Calculated properties

crystal & system & method & remark & result \\
\hline
β-Si3N4(0001) with 6.0 Cl and 6.0 NH per nm² & reaction aniline → NHPh* + H* (by N-H scission, opening one of the surface's Si-N bonds), 1.50 nm² cell, gas at 10 Pa & transition-state theory on rev-vdW-DF2//r2SCAN+rVV10 & this method missed its lab check on sticking probabilities; a higher saddle may lie on the way; with estimated vibrations & log10 of the rate constant from the adsorbed state in s⁻¹ at 250 °C -15.2 \\
hydroxylated monoclinic ZrO₂(1̄11) facet bearing 4.5 bridging OH groups per square nanometer & reaction HfCp(OMe)3 → Hf(C5H5)(OMe)2* + OMe* (with one of the surface's OH pulled off it and onto the Hf; HfCp(OMe)3 = (cyclopentadienyl)trimethoxohafnium), 1.33 nm² supercell, gas pressure 10 Pa & transition-state theory on HSE06-D3(BJ)//r2SCAN+rVV10 & r2SCAN+rVV10 missed its lab check on sticking probabilities; includes a rearrangement of the surface; with estimated vibrations & log10 of the rate constant from the adsorbed state in s⁻¹ at 250 °C 3.3 \\
bare (0001) face of ruthenium & reaction [C5H6O2]H* + Hf(MeCp)2Me(OMe) → [C5H6O2]Hf(MeCp)2(OMe)* + CH4 (Hf(MeCp)2Me(OMe) = methoxo(methyl)bis(methylcyclopentadienyl)hafnium) at a full inhibitor layer of acetylacetone (enol) (bound by Hacac → C5H7O2* + ½ H2; 2.5 per nm²), less one molecule per cell,, 1.57 nm² supercell, gas pressure 10 Pa & transition-state theory on rev-vdW-DF2//r2SCAN+rVV10 & not checked against measurements; with estimated vibrations & log10 of the rate constant from the adsorbed state in s⁻¹ at 250 °C -1.6 \\
amorphous HfO2 with 6.7 OH per nm² & reaction O-[C3H9Si]* + Hf(OtBu)4 → O-Hf(OtBu)3* + [C3H9Si]OtBu (Hf(OtBu)4 = tetrakis(tert-butoxo)hafnium) at a full inhibitor layer of (dimethylamino)trimethylsilane (bound by SiMe3(NMe2) + H* → SiC3H9* + C2H7N; 2.5 per nm²), less one molecule per cell,, 1.19 nm² cell, gas at 10 Pa & transition-state theory on optB88-vdW//r2SCAN+rVV10 & not checked against measurements; an unconfirmed saddle; crowded by its periodic images; one patch of a glass that a learned potential made; with estimated vibrations & log10 of the rate constant from the adsorbed state in s⁻¹ at 250 °C -10.0 \\
Si(100)-(2×1) with two H per dimer, one on each dimer atom & reaction Si-H* + Hf(MeCp)2Me2 → Si-Me* + HfH(MeCp)2Me (Hf(MeCp)2Me2 = dimethylbis(methylcyclopentadienyl)hafnium), 1.18 nm² supercell, gas pressure 10 Pa & transition-state theory on optB88-vdW//r2SCAN+rVV10 & r2SCAN+rVV10 missed its lab check on sticking probabilities; crowded by its periodic images; with estimated vibrations & log10 of the rate constant from the adsorbed state in s⁻¹ at 250 °C -0.4 \\
a-SiO₂ slab with 4.1 surface OH per nm² & reaction [C5H7O2]* + MoF6 → F* + [C5H7O2]MoF5* at a full inhibitor layer of acetylacetone (enol) (bound by Hacac → C5H7O2* + H*; 0.7 per nm²), 1.45 nm² supercell, gas pressure 10 Pa & transition-state theory on optB88-vdW//r2SCAN+rVV10 & not checked against measurements; an unconfirmed saddle; one patch of a glass that a learned potential made; the slab has a lower form; with estimated vibrations & log10 of the rate constant from the adsorbed state in s⁻¹ at 400 °C 3.8 \\
bare (110) face of tungsten & reaction Zr(NMe2)4 → Zr(NMe2)3* + NMe2* (Zr(NMe2)4 = tetrakis(dimethylamido)zirconium) at a full inhibitor layer of acetic acid (bound by AcOH → C2H3O2* + ½ H2; 7.4 per nm²), 1.48 nm² supercell, gas pressure 10 Pa & transition-state theory on optB88-vdW//r2SCAN+rVV10 & not checked against measurements; from a constrained structure, not a true saddle; the inhibitors move aside, over an unknown barrier; with estimated vibrations & log10 of the rate constant from the adsorbed state in s⁻¹ at 250 °C -52.8 \\
amorphous TiO2 with 4.1 OH per nm² & reaction MoCl5 → MoCl4* + Cl* at a full inhibitor layer of ethanol (bound by EtOH + OH* → C2H5O* + H2O; 4.1 per nm²), less one molecule per cell,, 1.46 nm² cell, gas at 10 Pa & transition-state theory on HSE06-D3(BJ)//r2SCAN+rVV10 & not checked against measurements; from a constrained structure, not a true saddle; one patch of a glass that a learned potential made; the constraint may raise the top; with estimated vibrations & log10 of the rate constant from the adsorbed state in s⁻¹ at 400 °C 12.1 \\
Cu₂O(100) slab with 5.6 bridge-bonded OH per nm² (native Cu oxide model) & reaction O-H* + Ru(tmm)(CO)3 → O-Ru(CO)3(tmm·H)* (Ru(tmm)(CO)3 = tricarbonyl(trimethylenemethane)ruthenium) at a full inhibitor layer of butylphosphonic acid (bound by BuPO3H2 + OH* → PC4H10O3* + H2O; 5.6 per nm²), less one molecule per cell,, 1.43 nm² supercell, gas pressure 10 Pa & transition-state theory on rev-vdW-DF2//r2SCAN+rVV10 & not checked against measurements; from a constrained structure, not a true saddle; the reference layer relaxed to a lower form; with estimated vibrations & log10 of the rate constant from the adsorbed state in s⁻¹ at 250 °C -39.4 \\
O-terminated TiN(111) with 1 ML O on the sites of the next N layer and H on 1/3 of the O atoms & reaction O-[C5H13O2Si]* + MoO2Cl2 → O-MoO2Cl* + [C5H13O2Si]Cl at a full inhibitor layer of trimethoxy(propyl)silane (bound by Si(nPr)(OMe)3 + H* → SiC5H13O2* + CH4O; 1.8 per nm²), 1.62 nm² supercell, gas pressure 10 Pa & transition-state theory on optB88-vdW//r2SCAN+rVV10 & not checked against measurements; a surface atom is drawn up, over an unknown barrier; from a constrained structure, not a true saddle; other bonds change too; the adsorbed precursor is ionized, so this holds only at about one per cell; with estimated vibrations & log10 of the rate constant from the adsorbed state in s⁻¹ at 400 °C 4.0 \\
bare tetragonal W2N(001), of the β-Mo2N type & reaction aniline → NHPh* + H* (by N-H scission, on the surface's metal atoms), 1.46 nm² cell, gas at 10 Pa & transition-state theory on rev-vdW-DF2//r2SCAN+rVV10 & this method missed its lab check on sticking probabilities; its electronic state is in doubt; the slab has a lower form; with estimated vibrations & log10 of the rate constant from the adsorbed state in s⁻¹ at 250 °C 4.8 \\
a-Ta₂O₅ slab with 4.7 surface OH per nm² & reaction [C4H9S]* + Ru(tmm)(CO)3 → [C4H9S]Ru(tmm)(CO)2* + CO (Ru(tmm)(CO)3 = tricarbonyl(trimethylenemethane)ruthenium) at a full inhibitor layer of butanethiol (bound by BuSH + OH* → C4H9S* + H2O; 3.1 per nm²), less one molecule per cell,, 1.27 nm² supercell, gas pressure 10 Pa & transition-state theory on ωB97M-V//r2SCAN+rVV10 & not checked against measurements; an unconfirmed saddle; one patch of a glass that a learned potential made; the slab has a lower form; with estimated vibrations & log10 of the rate constant from the adsorbed state in s⁻¹ at 250 °C -6.8 \\
a-Al₂O₃ slab with 7.2 surface OH per nm² & reaction SiH4 → SiH3* + H*, 1.11 nm² supercell, gas pressure 10 Pa & transition-state theory on rev-vdW-DF2//r2SCAN+rVV10 & this method missed its lab check on sticking probabilities; includes a surface proton's move; one patch of a glass that a learned potential made; the slab has a lower form; with estimated vibrations & log10 of the rate constant from the adsorbed state in s⁻¹ at 250 °C 1.5 \\
bare Cu(111) & reaction [C4H9S]* + HfCp2Cl2 → Cl* + [C4H9S]Hf(C5H5)2Cl (HfCp2Cl2 = dichlorobis(cyclopentadienyl)hafnium) at a full inhibitor layer of butanethiol (bound by BuSH → C4H9S* + ½ H2; 6.1 per nm²), less one molecule per cell,, 1.48 nm² cell, gas at 10 Pa & transition-state theory on optB88-vdW//r2SCAN+rVV10 & not checked against measurements; an inhibitor lifts off the surface, over an unknown barrier; from a constrained structure, not a true saddle; with estimated vibrations & log10 of the rate constant from the adsorbed state in s⁻¹ at 250 °C -18.7 \\
amorphous MoO3 with 4.1 OH per nm² (a model of molybdenum's native oxide), carrying the product of Mo(CO)6 → Mo(CO)5* + CO & reaction Mo(CO)5* + H2 → Mo(CO)4(H2)* + CO, 1.46 nm² supercell, gas pressure 10 Pa & transition-state theory on HSE06-D3(BJ)//r2SCAN+rVV10 & not checked against measurements; from a constrained structure, not a true saddle; one patch of a glass that a learned potential made; the precursor's own reaction is doubtful; with estimated vibrations & log10 of the rate constant from the adsorbed state in s⁻¹ at 250 °C -1.4 \\
bare (0001) face of cobalt & reaction MoO2Cl2 → MoO2Cl* + Cl* at a full inhibitor layer of aniline (bound by aniline → C6H6N* + ½ H2; 2.0 per nm²), less one molecule per cell,, 1.47 nm² supercell, gas pressure 10 Pa & transition-state theory on optB88-vdW//r2SCAN+rVV10 & not checked against measurements; from a constrained structure, not a true saddle; with estimated vibrations & log10 of the rate constant from the adsorbed state in s⁻¹ at 400 °C 10.4 \\
amorphous WO3 with 4.1 OH per nm² (a model of tungsten's native oxide) & reaction Hf(NMe2)4 → HfC8H24N4(H2)* (in which the surface's O-H bond parts, with what it took from the surface in brackets; Hf(NMe2)4 = tetrakis(dimethylamido)hafnium) at a full inhibitor layer of trimethoxy(propyl)silane (bound by Si(nPr)(OMe)3 + H* → SiC5H13O2* + CH4O; 2.0 per nm²), less one molecule per cell,, 1.46 nm² cell, gas at 10 Pa & transition-state theory on HSE06-D3(BJ)//r2SCAN+rVV10 & not checked against measurements; from a constrained structure, not a true saddle; one patch of a glass that a learned potential made; with estimated vibrations & log10 of the rate constant from the adsorbed state in s⁻¹ at 250 °C -29.1 \\
bare Mo(110) & reaction [C4H9S]* + Mo(NtBu)2(NMe2)2 → NMe2* + [C4H9S]Mo(NtBu)2(NMe2) (Mo(NtBu)2(NMe2)2 = bis(tert-butylimido)bis(dimethylamido)molybdenum) at a full inhibitor layer of butanethiol (bound by BuSH → C4H9S* + ½ H2; 5.9 per nm²), less one molecule per cell,, 1.54 nm² cell, gas at 10 Pa & transition-state theory on rev-vdW-DF2//r2SCAN+rVV10 & not checked against measurements; an inhibitor lifts off the surface, over an unknown barrier; from a constrained structure, not a true saddle; its electronic state is in doubt; with estimated vibrations & log10 of the rate constant from the adsorbed state in s⁻¹ at 250 °C -50.4 \\